First-principles data

Task: estimate the HSE06 result for RbSr2TaO5 (Immm).
Answer: elastic Debye temperature 397.8 K

Task: estimate the HISS result for Mg2CdZn2O5 (I-4m2, No. 119).
Answer: elastic Debye temperature 426.5 K